First-principles data

Hg3S2Se (R3m, #160) / HSE12s / computed band gap 0.17 eV
CoNi4 (R-3m, #166), +1.2% uniaxial strain along [0001] / PBEsol+DMFT / computed band gap 0.00 eV